According to TM, NaInF2Cl2 (space group #123) has a photon energy at which the absorption coefficient reaches 10 μm⁻¹ of 4.746 eV, a power reflection coefficient at 589 nm of 6.288 %, a refractive index n (λ = 589 nm) of 1.669, an extinction coefficient k at 589 nm of 0.000, a refractive index n (λ = 193 nm) of 1.758 and an extinction coefficient k at 193 nm of 0.562.
At the optB88-vdW level, the Ca-Au-Zn compound Ca2AuZn6 (space group #164) shows a ΔH_f of -0.35 eV per atom.